Computed values

Compound, Case, Theory, Remark, Surface-normal component of the infrared intensity per cell [km/mol]
OH-terminated α-cristobalite SiO2(101) with 4.9 single Si-OH groups per nm², "band of the Si-O stretch of OH bonded to Si (mixed with the motion of the slab's own bonds; the higher in wavenumber of 2 such; 2 modes per cell) at the reacting site after the step O-SiMe3* + SiCl4 → O-SiCl3* + SiMe3Cl (earlier: SiMe3(NMe2) binds at O-H and loses NMe2 as HNMe2), simulation cell of 1.6 nm²", rev-vdW-DF2, not checked against measurements; the product may have lower forms, 5.2